We ran DFT-r2SCAN on Si₃Ge₂Sn (I4̄m2) (at 3 GPa) and found that its dilatation ΔV/V is -3.520 %. We ran evGW0@r²SCAN on YScIn2N4 (Pmm2) (-3% uniaxial strain along [001], other dimensions held) and found that its computed smallest direct gap is 2.851 eV.